Relaxed structures from a DFT study of randomly placed Sb atoms on Si sites in NiSi (Pnma); 12.0 per 100 lattice sites, or 24% of the Si sites

They can include metastable forms, forms that only their symmetry keeps from distorting, and reference structures, such as a clean host or a free molecule. Many lattices were held, and may come from another functional. Learned potentials proposed many of the starting structures, and made any amorphous part.

A periodic cell (96 Ni, 23 Sb and 73 Si atoms), relaxed in PBEsol with the lattice free:
192
Lattice="0.0004 7.0506 -11.7682 -10.2408 -6.9639 -5.8331 -10.2489 6.9718 5.8381" pbc="T T T"
Ni -10.263 -0.754 -15.723
Si -11.865 0.912 -15.171
Si -8.622 2.841 -14.3
Sb -13.901 2.786 -14.03
Ni -10.206 0.827 -13.629
Ni -10.148 4.604 -13.559
Ni -5.125 4.584 -13.49
Ni -15.425 4.702 -13.449
Ni -7.602 1.264 -13.128
Ni -12.811 0.777 -12.859
Ni -7.631 4.411 -12.917
Ni -12.807 4.738 -12.851
Si -11.273 -0.864 -12.275
Sb -11.242 2.745 -12.335
Si -6.015 2.766 -12.246
Si -16.439 6.269 -12.21
Si -6.05 6.101 -12.1
Si -11.174 6.177 -12.117
Si -9.338 -2.65 -11.273
Sb -9.15 0.832 -11.265
Si -14.486 4.57 -11.284
Si -14.466 0.882 -11.23
Si -9.186 4.485 -11.208
Si -4.166 4.459 -11.18
Ni -12.83 -0.727 -10.595
Ni -12.91 2.444 -10.573
Ni -7.633 2.736 -10.608
Ni -2.582 6.143 -10.554
Ni -17.975 6.228 -10.561
Ni -12.87 6.187 -10.585
Ni -7.699 6.218 -10.606
Ni -7.831 -0.996 -10.373
Ni -15.457 2.786 -10.258
Ni -10.339 -4.333 -9.985
Ni -10.35 -1 -9.979
Ni -5.133 2.644 -10.021
Ni -10.205 2.65 -9.951
Ni -10.21 6.273 -9.988
Ni -15.473 6.176 -9.873
Ni -5.137 6.206 -9.927
Si -6.619 4.451 -9.514
Si -11.892 -2.597 -9.414
Si -16.949 4.452 -9.428
Si -11.763 7.901 -9.379
Si -16.97 8.009 -9.385
Si -11.74 0.874 -9.298
Si -6.737 0.89 -9.306
Sb -11.814 4.42 -9.339
Si -1.591 4.42 -9.34
Si -6.732 7.926 -9.349
Si -13.672 -0.827 -8.376
Si -8.579 2.575 -8.394
Si -3.515 2.615 -8.368
Si -3.477 6.128 -8.361
Si -8.59 6.24 -8.407
Si -18.83 6.251 -8.36
Si -8.772 -0.914 -8.276
Sb -13.972 2.61 -8.302
Si -13.819 6.216 -8.292
Sb -13.764 9.732 -8.271
Sb -8.861 9.688 -8.28
Ni -4.97 4.383 -7.892
Ni -10.189 -2.667 -7.831
Ni -5.059 0.768 -7.715
Ni -10.171 1.092 -7.656
Ni -15.372 4.547 -7.695
Ni -5.131 7.865 -7.701
Ni -15.347 7.966 -7.71
Ni -10.159 4.48 -7.607
Ni -10.266 7.688 -7.614
Ni -15.297 0.56 -7.524
Ni -7.652 4.403 -7.509
Ni -10.249 11.393 -7.203
Ni -12.88 -2.535 -7.1
Ni -7.698 0.671 -7.104
Ni -2.516 4.342 -7.134
Ni -17.993 4.508 -7.117
Ni -12.745 0.948 -7.041
Ni -12.743 7.818 -7.021
Ni -7.682 7.956 -7.032
Ni -7.696 -2.594 -6.91
Ni -12.802 4.516 -6.911
Ni -12.764 11.6 -6.907
Ni -7.62 11.387 -6.839
Sb -6.214 2.637 -6.534
Si -6.103 9.68 -6.511
Sb -11.185 -0.864 -6.413
Sb -16.378 2.604 -6.362
Si -11.249 2.736 -6.438
Sb -6.179 6.062 -6.413
Sb -11.316 -4.321 -6.308
Si -6.029 -0.865 -6.336
Si -11.236 6.135 -6.3
Sb -16.47 6.289 -6.349
Si -11.24 9.544 -6.334
Si -11.122 13.21 -6.231
Si -9.186 0.932 -5.366
Si -4.186 0.869 -5.406
Si -3.953 4.404 -5.404
Sb -8.992 4.492 -5.391
Si -14.316 7.946 -5.375
Si -9.355 7.893 -5.414
Si -14.444 -2.588 -5.315
Si -14.295 0.776 -5.34
Si -9.258 -6.086 -5.231
Si -9.177 -2.635 -5.244
Si -14.351 4.448 -5.24
Si -9.239 11.392 -5.174
Ni -7.679 -0.83 -4.764
Ni -2.598 2.551 -4.811
Ni -12.854 2.754 -4.775
Ni -7.685 9.566 -4.817
Ni -7.724 -4.332 -4.738
Ni -12.851 6.164 -4.703
Ni -12.87 9.684 -4.737
Ni -12.946 -1.027 -4.621
Ni -18.123 2.481 -4.626
Ni -12.911 -4.287 -4.505
Ni -7.655 2.482 -4.496
Ni -7.737 6.461 -4.494
Ni -10.313 2.746 -4.329
Ni -5.203 2.848 -4.282
Ni -10.39 9.596 -4.184
Ni -10.167 -0.97 -4.08
Ni -5.129 -0.899 -4.123
Ni -15.265 2.457 -4.07
Ni -5.097 5.998 -4.096
Ni -15.32 6.288 -4.065
Ni -10.3 -4.321 -3.978
Ni -15.441 -0.79 -3.99
Ni -10.365 6.24 -4.044
Sb -11.73 0.89 -3.513
Si -1.556 0.851 -3.471
Si -11.88 4.424 -3.469
Si -11.944 7.913 -3.471
Si -6.378 7.934 -3.505
Si -6.742 -2.547 -3.437
Si -6.562 0.786 -3.447
Si -16.997 0.898 -3.404
Sb -16.864 4.278 -3.381
Si -6.754 4.503 -3.411
Si -11.816 -2.534 -3.331
Si -8.53 -0.953 -2.527
Si -3.499 -0.932 -2.53
Sb -3.646 2.5 -2.461
Si -8.738 6.161 -2.453
Sb -8.651 9.537 -2.486
Si -13.815 -0.795 -2.425
Si -18.961 2.581 -2.427
Si -13.759 2.661 -2.407
Si -13.711 6.124 -2.437
Sb -8.793 2.565 -2.335
Ni -15.38 0.925 -1.832
Ni -10.3 4.497 -1.807
Ni -5.115 4.594 -1.788
Ni -10.325 7.827 -1.847
Ni -10.271 11.449 -1.82
Ni -5.072 0.523 -1.719
Ni -10.138 0.594 -1.626
Ni -15.213 4.393 -1.629
Ni -7.598 0.575 -1.197
Ni -2.512 0.557 -1.171
Ni -12.72 0.908 -1.226
Ni -12.746 4.37 -1.199
Ni -7.694 4.606 -1.159
Ni -12.808 7.907 -1.215
Ni -17.898 1.022 -1.055
Ni -7.648 7.621 -1.115
Si -11.216 2.604 -0.638
Sb -6.182 2.577 -0.609
Si -11.28 6.174 -0.585
Si -11.236 9.618 -0.586
Si -16.361 2.718 -0.524
Si -6.049 6.067 -0.332
Si -9.349 7.914 0.337
Si -9.353 4.434 0.412
Si -9.158 0.814 0.46
Si -4.056 0.771 0.532
Sb -14.421 0.932 0.527
Si -14.325 4.401 0.476
Ni -12.744 2.679 1.092
Ni -7.73 6.051 1.142
Ni -12.878 6.204 1.06
Ni -7.764 2.775 1.269
Ni -10.263 2.487 1.423
Ni -10.285 6.314 1.506
Ni -5.197 2.5 1.647
Ni -15.499 2.828 1.708
Sb -11.542 4.436 2.43
Si -6.555 4.366 2.368
Sb -8.733 6.068 3.482
Ni -10.259 7.87 4.095

A periodic cell (96 Ni, 23 Sb and 73 Si atoms), relaxed in PBEsol with the lattice free:
192
Lattice="-0.0045 0.0335 -11.8847 -10.1408 -10.4698 0.0258 -10.1619 10.4916 -0.0333" pbc="T T T"
Si -14.184 4.587 -11.582
Si -14.329 -2.429 -11.453
Si -19.198 0.827 -11.469
Si -9.087 4.457 -11.458
Sb -14.137 -6.228 -11.376
Sb -8.97 -6.166 -11.387
Si -9.221 -2.61 -11.439
Si -4.273 -2.545 -11.363
Si -4.208 0.756 -11.431
Sb -14.307 0.923 -11.392
Si -9.176 0.926 -11.392
Sb -8.979 8.12 -11.332
Ni -12.734 2.79 -11.06
Ni -12.724 -4.185 -10.839
Ni -7.683 -0.91 -10.751
Ni -7.617 6.167 -10.776
Ni -12.732 -0.933 -10.73
Ni -17.718 2.442 -10.677
Ni -7.64 2.46 -10.699
Ni -7.612 -4.139 -10.57
Ni -2.635 -0.911 -10.646
Ni -12.839 6.549 -10.561
Ni -2.656 2.264 -10.521
Ni -15.302 -4.122 -10.402
Ni -10.143 -0.815 -10.369
Ni -17.658 -0.511 -10.444
Ni -10.057 2.815 -10.312
Ni -15.28 3.009 -10.326
Ni -5.155 -4.413 -10.196
Ni -10.106 -4.349 -10.223
Ni -10.159 -8.262 -10.079
Ni -5.164 -0.825 -10.051
Ni -10.142 6.235 -10.123
Ni -5.147 2.288 -10.043
Ni -10.159 9.86 -9.962
Ni -15.245 -0.886 -9.946
Sb -11.571 -6.21 -9.479
Si -6.717 -6.067 -9.467
Sb -11.576 1.022 -9.517
Sb -6.545 4.364 -9.509
Sb -11.805 4.461 -9.541
Si -16.776 -2.528 -9.412
Si -6.639 -2.508 -9.376
Si -6.774 0.749 -9.396
Sb -11.548 -2.569 -9.328
Si -16.51 1.111 -9.331
Si -11.703 8.062 -9.322
Si -1.674 0.748 -9.212
Si -8.802 -0.905 -8.565
Si -8.642 6.212 -8.477
Si -8.675 -7.862 -8.437
Sb -13.873 -4.291 -8.355
Si -8.58 -4.266 -8.392
Si -3.495 -0.831 -8.412
Si -8.705 2.461 -8.408
Si -14.109 2.562 -8.434
Si -13.843 6.332 -8.445
Si -18.605 -0.759 -8.32
Si -13.588 -0.814 -8.321
Si -3.563 2.431 -8.337
Ni -15.212 4.492 -7.866
Ni -9.985 4.268 -7.774
Ni -10.055 8.054 -7.797
Ni -10.108 -9.65 -7.691
Ni -5.088 -2.339 -7.689
Ni -5.088 0.716 -7.744
Ni -15.257 -2.298 -7.643
Ni -15.191 0.664 -7.62
Ni -5.022 4.194 -7.595
Ni -10.046 -5.95 -7.511
Ni -10.047 -2.692 -7.43
Ni -10.107 0.769 -7.439
Ni -7.606 -6.234 -7.3
Ni -17.638 1.073 -7.269
Ni -12.64 1.16 -7.312
Ni -12.641 3.913 -7.305
Ni -12.593 -6.252 -7.231
Ni -7.64 -2.278 -7.201
Ni -7.684 0.581 -7.247
Ni -7.583 4.623 -7.242
Ni -7.602 7.834 -7.218
Ni -2.619 -2.504 -7.099
Ni -2.493 0.839 -6.992
Ni -12.644 -2.519 -6.928
Si -16.165 2.694 -6.575
Sb -11.314 6.063 -6.598
Si -6.04 6.226 -6.597
Si -11.091 -7.815 -6.465
Sb -6.287 -4.231 -6.491
Si -0.982 -0.931 -6.42
Si -16.403 -0.833 -6.367
Sb -6.35 2.5 -6.403
Si -10.959 2.619 -6.432
Si -11.13 -4.352 -6.285
Si -11.123 -0.906 -6.306
Si -6.063 -0.805 -6.285
Si -9.004 4.338 -5.529
Si -9.168 7.831 -5.532
Si -9.046 -5.962 -5.427
Si -14.414 -2.52 -5.445
Si -4.225 -2.511 -5.41
Sb -14.143 0.804 -5.386
Si -4.111 0.797 -5.406
Sb -19.23 0.885 -5.415
Sb -14.139 4.539 -5.447
Sb -14.134 -6.157 -5.307
Si -9.107 -2.641 -5.349
Si -9.107 0.871 -5.335
Ni -7.649 6.14 -4.933
Ni -7.562 -7.713 -4.791
Ni -2.601 -1.042 -4.806
Ni -2.517 2.501 -4.758
Ni -12.624 2.721 -4.82
Ni -12.701 -4.065 -4.717
Ni -7.678 -0.878 -4.663
Ni -12.708 -1.183 -4.639
Ni -17.765 -1.006 -4.615
Ni -12.768 6.471 -4.557
Ni -7.687 -4.275 -4.483
Ni -15.4 -4.317 -4.407
Ni -7.733 2.58 -4.404
Ni -10.226 5.998 -4.378
Ni -10.142 -7.586 -4.243
Ni -15.321 2.682 -4.187
Ni -10.13 2.873 -4.249
Ni -10.095 9.4 -4.152
Ni -10.156 -4.349 -4.073
Ni -10.106 -0.99 -4.114
Ni -5.193 -0.808 -4.101
Ni -5.148 -4.168 -4.003
Ni -15.31 -0.865 -4.003
Ni -5.153 2.39 -4
Si -11.705 -6.03 -3.616
Si -6.6 -6.05 -3.516
Si -16.656 -2.65 -3.523
Sb -1.469 0.766 -3.459
Sb -11.57 0.9 -3.547
Si -16.815 0.952 -3.517
Si -6.586 4.352 -3.501
Si -11.77 4.455 -3.547
Si -11.634 -2.621 -3.322
Si -6.702 -2.543 -3.338
Si -6.772 0.81 -3.337
Si -11.693 7.967 -3.34
Si -8.579 -7.826 -2.584
Sb -8.644 6.138 -2.574
Si -3.612 -0.95 -2.529
Si -18.532 -0.815 -2.471
Si -13.795 2.666 -2.529
Sb -13.884 -4.253 -2.447
Si -8.55 -4.309 -2.381
Si -8.562 -0.91 -2.416
Si -13.61 -0.835 -2.427
Si -3.542 2.482 -2.426
Si -13.641 6.246 -2.416
Si -8.622 2.579 -2.327
Ni -10.089 -6.024 -1.924
Ni -15.225 0.862 -1.878
Ni -10.13 4.267 -1.872
Ni -15.186 4.537 -1.873
Ni -10.069 -2.624 -1.763
Ni -5.091 0.795 -1.776
Ni -5.113 4.136 -1.774
Ni -10.092 8.227 -1.768
Ni -9.938 -9.863 -1.652
Ni -5.082 -2.637 -1.718
Ni -15.228 -2.278 -1.693
Ni -10.028 0.799 -1.632
Ni -12.605 -6.118 -1.497
Ni -7.505 -6.135 -1.44
Ni -17.606 -2.588 -1.374
Ni -12.681 4.258 -1.411
Ni -12.627 1.015 -1.305
Ni -17.672 1.072 -1.303
Ni -7.526 4.334 -1.189
Ni -7.571 -2.589 -1.116
Ni -12.625 -2.498 -1.092
Ni -2.578 -2.368 -1.102
Ni -2.635 0.583 -1.137
Ni -7.583 0.774 -1.128
Si -6.064 6.18 -0.656
Sb -11.236 -7.97 -0.574
Si -11.147 -4.337 -0.609
Si -11.143 -0.865 -0.554
Si -11.016 2.632 -0.607
Si -16.19 2.764 -0.649
Sb -11.254 6.18 -0.587
Si -6.134 -4.373 -0.494
Si -6.042 -0.907 -0.456
Si -16.434 -0.773 -0.499
Si -6.129 2.48 -0.524
Si -0.968 -0.803 -0.294

A periodic cell (96 Ni, 23 Sb and 73 Si atoms), relaxed in PBEsol with the lattice free:
192
Lattice="5.1103 0.0328 -11.7787 10.2219 6.9669 5.8706 5.1076 -13.9602 0.0372" pbc="T T T"
Si 6.055 -2.697 -11.318
Ni 7.724 -4.23 -10.644
Ni 7.767 -1.074 -10.639
Ni 7.52 -7.576 -10.427
Ni 4.952 -1.09 -10.092
Ni 10.069 -11.351 -10.01
Ni 10.235 -7.628 -9.897
Ni 10.302 -4.312 -9.915
Si 8.739 0.816 -9.45
Sb 8.575 -9.501 -9.292
Si 8.654 -5.913 -9.311
Si 8.777 -2.654 -9.322
Si 6.787 -4.25 -8.488
Si 11.814 -7.775 -8.319
Sb 6.692 -0.96 -8.303
Si 11.801 -0.722 -8.318
Sb 11.814 -11.3 -8.237
Si 6.473 -7.729 -8.24
Si 11.885 -4.308 -8.198
Si 11.728 2.589 -8.239
Ni 5.04 0.874 -7.824
Ni 15.427 -6.238 -7.672
Ni 10.312 -5.937 -7.698
Ni 5.08 -2.88 -7.72
Ni 10.314 -2.577 -7.701
Ni 10.222 0.874 -7.668
Ni 10.375 -9.41 -7.541
Ni 15.439 -9.594 -7.398
Ni 7.7 -5.805 -7.185
Ni 12.897 -2.351 -7.226
Ni 7.429 -9.5 -7.019
Ni 12.765 -6.258 -6.992
Ni 7.776 -2.743 -6.967
Ni 12.777 0.946 -6.961
Ni 12.756 4.336 -7.023
Ni 12.87 -9.408 -6.883
Ni 7.777 0.88 -6.95
Sb 3.971 -0.927 -6.509
Si 14.317 6.005 -6.458
Sb 9.071 -11.301 -6.375
Sb 9.068 -7.717 -6.356
Sb 14.289 -4.387 -6.427
Si 9.335 -4.336 -6.379
Si 9.254 -0.867 -6.411
Si 14.427 -0.663 -6.443
Si 9.299 2.627 -6.357
Si 14.455 -7.818 -6.273
Si 14.295 2.683 -6.236
Si 6.192 -6.126 -5.571
Si 16.322 -6.224 -5.361
Si 6.076 -2.697 -5.401
Sb 11.33 -2.562 -5.351
Si 6.172 0.943 -5.363
Si 11.068 0.907 -5.431
Si 16.328 1.123 -5.415
Si 11.252 -9.565 -5.293
Si 11.177 -6.113 -5.338
Si 16.34 -2.502 -5.313
Si 11.147 4.334 -5.305
Si 5.898 -9.627 -5.247
Ni 17.83 -7.97 -4.759
Ni 12.74 -7.784 -4.756
Ni 7.639 -4.297 -4.824
Ni 7.6 -0.928 -4.827
Ni 12.782 -0.57 -4.794
Ni 12.639 2.574 -4.763
Ni 7.622 2.664 -4.807
Ni 17.721 -4.422 -4.727
Ni 7.458 -8.179 -4.532
Ni 12.714 -4.59 -4.517
Ni 2.535 -0.923 -4.533
Ni 7.569 -11.097 -4.424
Ni 5.164 -4.597 -4.257
Ni 15.332 -0.568 -4.269
Ni 5.06 -7.543 -4.239
Ni 5.112 -0.683 -4.239
Ni 10.187 -11.33 -4.06
Ni 15.285 -7.865 -4.074
Ni 15.319 -4.54 -4.127
Ni 10.2 -4.374 -4.096
Ni 10.112 -0.75 -4.109
Ni 10.115 2.604 -4.13
Ni 15.255 2.685 -4.071
Ni 10.225 -7.956 -4.048
Si 13.737 -9.558 -3.57
Si 18.803 -6.185 -3.644
Si 8.621 -2.606 -3.577
Si 8.521 0.882 -3.583
Sb 13.945 -2.514 -3.547
Si 3.523 0.965 -3.462
Si 13.623 4.256 -3.492
Sb 8.557 -6.186 -3.447
Si 13.74 -6.199 -3.365
Sb 3.796 -2.706 -3.39
Si 13.706 0.98 -3.434
Si 8.641 -9.577 -3.213
Si 6.629 -0.888 -2.574
Si 11.755 2.555 -2.569
Si 6.686 2.67 -2.553
Si 16.944 -7.957 -2.533
Si 11.875 -7.804 -2.536
Si 6.583 -4.371 -2.468
Si 11.782 -0.751 -2.537
Si 6.431 -8.025 -2.4
Si 11.833 -4.419 -2.376
Si 16.7 -4.317 -2.389
Si 6.763 -11.301 -2.302
Sb 1.42 -0.936 -2.323
Ni 10.312 -2.656 -2.011
Ni 10.241 0.923 -2.014
Ni 15.371 1.038 -1.909
Ni 10.266 4.444 -1.93
Ni 15.342 -6.225 -1.829
Ni 5.181 -6.012 -1.767
Ni 5.142 0.87 -1.829
Ni 10.269 -9.576 -1.737
Ni 10.381 -6.235 -1.731
Ni 17.843 -6.103 -1.591
Ni 5.215 -9.856 -1.474
Ni 12.822 -9.488 -1.473
Ni 7.646 -2.653 -1.495
Ni 5.278 -2.562 -1.453
Ni 15.29 -2.637 -1.471
Ni 12.826 -2.441 -1.354
Ni 7.555 0.892 -1.432
Ni 12.742 4.114 -1.297
Ni 2.721 0.9 -1.246
Ni 12.788 0.905 -1.215
Ni 7.576 -6.427 -1.146
Ni 12.865 -6.15 -1.138
Ni 2.648 -5.688 -1.101
Ni 7.718 -9.497 -1.015
Ni 2.679 -2.797 -1.01
Sb 9.11 -0.859 -0.664
Si 9.257 -11.355 -0.556
Si 14.39 -0.708 -0.563
Sb 9.091 2.649 -0.55
Si 14.292 -7.929 -0.526
Sb 9.065 -4.447 -0.53
Si 14.201 -4.384 -0.503
Si 4.232 -0.845 -0.459
Si 14.361 2.524 -0.494
Sb 4.084 -7.806 -0.444
Si 9.285 -7.827 -0.428
Si 4.382 -4.323 -0.345
Si 11.236 -6.135 0.446
Si 6.105 0.813 0.399
Si 11.151 0.948 0.415
Si 11.278 4.301 0.397
Sb 16.426 -6.16 0.481
Sb 6.167 -13.184 0.616
Sb 11.383 -9.589 0.558
Si 6.205 -6.004 0.6
Sb 11.382 -2.693 0.575
Si 6.317 -2.598 0.606
Si 6.108 -9.615 0.655
Ni 12.774 -0.546 1.11
Ni 12.696 2.518 1.063
Ni 7.737 -11.309 1.155
Ni 7.589 -7.805 1.157
Ni 12.806 -7.7 1.337
Ni 12.789 -4.729 1.307
Ni 7.603 -0.752 1.346
Ni 7.593 2.431 1.443
Ni 7.66 -4.312 1.487
Ni 10.114 -0.755 1.635
Ni 10.094 5.762 1.599
Ni 5.117 2.396 1.707
Ni 10.237 -7.566 1.808
Ni 5.138 -0.893 1.769
Ni 10.165 2.7 1.801
Ni 10.211 -4.55 1.926
Ni 15.312 -4.484 1.853
Sb 13.897 -2.588 2.427
Sb 8.846 -9.519 2.468
Si 8.721 -2.516 2.454
Si 13.761 1.005 2.508
Si 8.517 4.306 2.509
Si 13.873 -6.219 2.627
Si 8.56 -6.14 2.567
Si 8.662 0.867 2.61
Si 11.829 2.684 3.337
Si 11.838 -7.896 3.519
Si 11.829 -4.531 3.543
Sb 11.69 -0.673 3.524
Ni 10.152 4.136 4.136
Ni 15.352 -5.903 4.238
Ni 10.271 -2.588 4.193
Ni 10.224 1.222 4.184
Ni 12.841 -6.243 4.841
Ni 12.728 -2.764 4.753
Si 14.198 -4.41 5.491
